Computed values

[PBEsol] Mn segregated at the Σ5 (210)[001] symmetric tilt grain boundary in fcc Cu, areal solute density 1/0.86 nm⁻² (remark: the same calculation in r2SCAN missed its lab check): segregation energy at the most stable site, relative to a substitutional site in bulk Cu (negative = favorable segregation) = -0.17 eV